First-principles data

compound & system & functional & remark & result \\
\hline
amorphous HfO$_{2}$ film surface with an areal OH density of 6.7/nm² & reaction HfCl4 → HfCl3* + Cl* at a full inhibitor layer of trimethoxy(propyl)silane (bound by Si(nPr)(OMe)3 + H* → SiC5H13O2* + CH4O; 2.5 per nm²), 1.19 nm² supercell & HSE06-D3(BJ)//r²SCAN+rVV10 & not checked against measurements; from a constrained structure, not a true saddle; one patch of a glass that a learned potential made; the top may be a constrained point on the way into the layer & apparent activation energy relative to the separated reactants -0.54 eV; inhibitor-induced shift in transition-state energy (inhibited minus uninhibited surface, each at its best site) 1.82 eV \\
bare ruthenium(0001) & reaction Ru(EtCp)(dmpd) → C14H19Ru* + H* (by C-H scission; Ru(EtCp)(dmpd) = (2,4-dimethylpentadienyl)(ethylcyclopentadienyl)ruthenium) at a full inhibitor layer of acetic acid (bound by AcOH → C2H3O2* + ½ H2; 7.6 per nm²), less one molecule per cell,, 1.57 nm² supercell & optB88-vdW//r²SCAN+rVV10 & not checked against measurements & apparent activation energy relative to the separated reactants 1.11 eV; E$_{TS}$ − E$_{IS}$, with the adsorbed state as initial state (IS) 1.83 eV; inhibitor-induced shift in transition-state energy (inhibited minus uninhibited surface, each at its best site) 2.16 eV \\
methylated amorphous SiO$_{2}$ with 2.8 × 10¹⁴ Si-CH$_{3}$/cm² and 1.4 × 10¹⁴ OH/cm² (SiOCH model) & reaction O-H* + Ru(EtCp)2 → O-Ru(EtCp)* + EtCpH (Ru(EtCp)2 = bis(ethylcyclopentadienyl)ruthenium) at a full inhibitor layer of pivalic acid (bound by tBuCOOH + OH* → C5H9O2* + H2O; 0.7 per nm²), 1.45 nm² supercell & optB88-vdW//r²SCAN+rVV10 & not checked against measurements; one patch of a glass that a learned potential made; the slab may have a lower form & apparent activation energy relative to the separated reactants 1.35 eV; E$_{TS}$ − E$_{IS}$, with the adsorbed state as initial state (IS) 2.35 eV; inhibitor-induced shift in transition-state energy (inhibited minus uninhibited surface, each at its best site) 0.54 eV; reaction energy with the products still adsorbed, referenced to the separated reactants 0.53 eV; ΔE$_{rxn}$ (separated reactants → separated products) 1.98 eV \\
bare W(110) & reaction [CH2O]* + Mo(NtBu)2(NMe2)2 → NMe2* + [CH2O]Mo(NtBu)2(NMe2)* (Mo(NtBu)2(NMe2)2 = bis(tert-butylimido)bis(dimethylamido)molybdenum) at a full inhibitor layer of trimethoxy(propyl)silane (bound by Si(nPr)(OMe)3 → SiC5H13O2* + CH2O* + ½ H2; 2.0 per nm²), 1.48 nm² cell & optB88-vdW//r²SCAN+rVV10 & not checked against measurements; an unconfirmed saddle & apparent activation energy relative to the separated reactants 1.43 eV; E$_{TS}$ − E$_{IS}$, with the adsorbed state as initial state (IS) 2.60 eV \\
NH$_{2}$/NH-terminated amorphous Si$_{3}$N$_{4}$ (4.3 NH$_{2}$/nm², 4.3 NH/nm²) & reaction [CH3O3S]* + MoCl5 → Cl* + [CH3O3S]MoCl4 at a full inhibitor layer of methanesulfonic acid (bound by MeSO3H + NH2* → CH3SO3* + NH3; 3.4 per nm²), 1.16 nm² supercell & optB88-vdW//r²SCAN+rVV10 & not checked against measurements; its edge-sharing tetrahedra may be unusually reactive; one patch of a glass that a learned potential made; the slab has a lower form & apparent activation energy relative to the separated reactants 1.24 eV; E$_{TS}$ − E$_{IS}$, with the adsorbed state as initial state (IS) 2.13 eV; reaction energy with the products still adsorbed, referenced to the separated reactants -0.44 eV; ΔE$_{rxn}$ (separated reactants → separated products) 0.66 eV \\
amorphous Al$_{2}$O$_{3}$ film surface with an areal OH density of 7.2/nm² & reaction [C2H5O]* + Mo(PhEt)2 → [C2H5O]Mo(PhEt)* + PhEt (Mo(PhEt)2 = bis(ethylbenzene)molybdenum) at a full inhibitor layer of ethanol (bound by EtOH + OH* → C2H5O* + H2O; 5.4 per nm²), 1.11 nm² supercell & optB88-vdW//r²SCAN+rVV10 & not checked against measurements; an unconfirmed saddle; one patch of a glass that a learned potential made; the slab has a lower form & apparent activation energy relative to the separated reactants 1.76 eV \\
bare copper(111) & reaction [C2H5O]* + HfCl4 → Cl* + [C2H5O]HfCl3 at a full inhibitor layer of ethanol (bound by EtOH → C2H5O* + ½ H2; 4.7 per nm²), 1.48 nm² supercell & rev-vdW-DF2//r²SCAN+rVV10 & not checked against measurements; a lower path may exist; the top may be a constrained point on the way into the layer & apparent activation energy relative to the separated reactants 0.09 eV \\